First-principles data

With DFT-r2SCAN, we obtain for a Zn atom (bonded to 4 O at 1.98 to 2.15 Å) in a-In-Zn-O (cation ratio In:Zn = 1:3) (defect-free, quenched sample 1) (remark: such values missed their lab check; a learned potential made the glass) a zinc-67 quadrupolar coupling C_Q of 16.9 MHz and a quadrupolar asymmetry parameter ηQ of 0.23.
With DFT-r2SCAN, we obtain for a Zn atom (bonded to 4 O; 3.91 Å from the defect) at interstitial H (charge -1; as a hydroxyl; nearest metals Zn at 2.3 Å, Zn at 2.4 Å, Zn at 2.5 Å, In at 2.8 Å and Zn at 3.0 Å) in amorphous In-Zn oxide (In:Zn = 1:2) (remark: such values missed their lab check; a learned potential made the glass; metals trap two of the electrons, and in HSE06 such forms are almost never as stable as charge +1) a zinc-67 quadrupolar coupling C_Q of 23.2 MHz and a quadrupolar asymmetry parameter ηQ of 0.27.